Simulation summary

r2SCAN predicts that TiN (Fm-3m) (in uniaxial strain normal to (110), lateral lattice held) (remark: run without spin, though a magnetic state lies lower at the highest stress; past the first instability in r2SCAN) has a separation of the titanium–nitrogen neighbours most extended by the load at 9% applied tensile strain of 2.213 Å, a separation of the titanium–nitrogen neighbours most extended by the load at 12% applied tensile strain of 2.246 Å, a separation of the titanium–nitrogen neighbours most extended by the load at 15% applied tensile strain of 2.280 Å, a separation of the titanium–nitrogen neighbours most extended by the load at 18% applied tensile strain of 2.314 Å, a separation of the titanium–nitrogen neighbours most extended by the load at 21% applied tensile strain of 2.348 Å and a separation of the titanium–nitrogen neighbours most extended by the load at 24% applied tensile strain of 2.383 Å.